[MS-B86bl] SrCuAs (P4/nmm): calculated energy band gap = 0.00 eV
[DFT-HSE06] Ta3Fe2Au (P4/mmm): calculated energy band gap = 0.00 eV
[DFT-PBEsol] trigonal Rh5PtNi4 (P3m1), -3.6% uniaxial deformation along [0001] (remark: doubtful): net magnetization = 0.05 Bohr magnetons per atom
[DFT-r2SCAN] Ag2CdSnS4 (Ama2), on the lattice of Ag2ZnSnS4: mean nearest-neighbor separation = 2.415 Å, Cd-site bond length averaged over the 4 nearest neighbours = 2.506 Å
[optB88-vdW] monoclinic InSb2Se4 (Cm), R3m ordering: DOS near EF (about ±0.4 eV) = 0.378 states/eV per atom
[DFT (LDA)] orthorhombic Pt5Zn3 (Pbam) (remark: doubtful: it includes the strain energy of another functional's geometry): E_f = -0.50 eV per atom
[DFT-PBEsol] CaYSeS (P4mm): unit cell dimension a = 3.989 Å, c = 11.26 Å, ρ = 4.449 g/cm3, mean nearest-neighbor separation = 2.756 Å
[r2SCAN+rVV10] SnIn4Se7 (P-3m1): ρ = 6.080 g/cm3, mean nearest-neighbor separation = 2.753 Å, unit cell dimension a = 4.002 Å, c = 22.26 Å, average first-shell bond length around the Se site = 2.835 Å
[DFT-PBEsol] monoclinic MgGa2SiAs4 (C2): ΔE relative to the I-42m configuration = 22.15 meV atom⁻¹
[SevenNet-l3i5 (machine-learned potential)] rhombohedral Ge5Si2 (R3m), at 6 GPa: volume = 21.2 A^3/atom
[DFT-HSE06] Zr4FeN2 (Cmcm), spins alternating (001) planes: DOS near EF (about ±0.4 eV) = 0.363 states/eV per atom
[EAM (force field)] tetragonal AgCu (P4/mmm), -0.75% uniaxial deformation along [110]: volume = 14.6 A^3/atom